DFT results

At the LDA level, Hf4TeS3O20 in Pm (remark: doubtful: it includes the strain energy of another functional's geometry) shows an enthalpy of mixing ΔH_mix from the Pnma end members HfSO₅ and HfTeO₅ of 7.490 meV atom⁻¹.